DFT results

crystal  symmetry  system  functional  remark  gallium-69 contact hyperfine constant [MHz]  anisotropic part (A∥ − a_iso)/2 of the ⁶⁹Ga hyperfine interaction [MHz]
wurtzite GaN  P6₃mc, no. 186  Cd-for-Ga substitution next to Li in an interstitial position, charge +1, spin 1/2, about Cs symmetry, nucleus: Ga with 4 N at 1.94 to 1.95 Å, 1.95 Å from the atom with the most spin  DD-PBE0 on HSE06 geometries  the isotropic part lacks core polarization  -72.5  1.61
cubic GaAs  -  Sn-for-Ga substitution next to the As vacancy, charge +1, spin 1/2, about Cs symmetry, nucleus: Ga with 4 As at 2.45 to 2.46 Å, 4.13 Å from the atom with the most spin, mean of 2 alike  r2SCAN on HSE06 geometries  this charge is never the stable one; the isotropic part lacks core polarization; in a test radical the isotropic part was over 25% off the all-electron value  118  6.18
beta-Ga₂O₃  C2/m, no. 12  F-for-O substitution next to a Li-for-Ga substitution, charge 0, spin 1/2, on the Ga site with 4 O at a mean 1.84 Å and the O site with 3 Ga at a mean 1.91 Å, about C1 symmetry, nucleus: Ga with 4 O at 1.83 to 1.86 Å, 3.33 Å from the atom with the most spin  HSE06  the isotropic part lacks core polarization  -14.3  0.49